Calculated properties

RPBE ΔSCF on r2SCAN+rVV10 geometries predicts that a surface Ti atom (bonded to 7 Si, and to O and C of the adsorbate; 0.1 Å above the adsorbate-free surface's top heavy atom) beside intact adsorbed CoCp(CO)2 on clean C54-TiSi2(001) (0.64 nm⁻² coverage) (remark: its lab check passed, but had no case like this; the thin slab distorts; the surface is metastable, as it has a lower form; at best metastable, as a reacted form is lower; a bond of the surface opens) has a core-level Ti 2p3/2 binding-energy shift (relative to the substrate's own line) of 0.63 eV.

r2SCAN ΔSCF on r2SCAN+rVV10 geometries gives a surface Ti atom (bonded to 2 O and 3 N, and to O of the adsorbate; 1.1 Å below the adsorbate-free surface's top heavy atom; one of 3 alike) beside reacted OH (split into O (on Ti) and H2O (with OH from the slab, with no bond to the surface)) on TiN(111) with a mixed O/OH termination (O:OH = 2:1) filling all sites of the next N layer (1.08 nm⁻² coverage) (remark: its lab check passed, but had no case like this; an idealized termination; other products may be lower) a core-level Ti 2p3/2 binding-energy shift (relative to the substrate's own line) of 0.64 eV, an initial-state part of the Ti 2p3/2 shift (relative to the substrate's own line) of 0.76 eV and a final-state (screening) part of the Ti 2p3/2 shift (relative to the substrate's own line) of -0.12 eV.

PBEsol ΔSCF on r2SCAN+rVV10 geometries predicts that a Ti atom (in C6H15O3Ti; bonded to 3 O, and to 2 O of the surface) of the adsorbed product of the step O-Ti(OiPr)3* + H2O → O-Ti(OH)(OiPr)2* + iPrOH (earlier: Ti(OiPr)4 binds at O-H and loses OiPr as iPrOH) on hydroxylated (001) surface of anatase TiO2 with 4.7 terminal OH groups per nm² (0.78 nm⁻² coverage) (remark: not checked against measurements; the real surface's full reconstruction is left out; the product may have lower forms; less sure for a transition metal in a compound) has a core-level Ti 2p3/2 binding-energy shift (relative to Ti bonded to 4 O in gaseous Ti(OiPr)4) of 0.66 eV.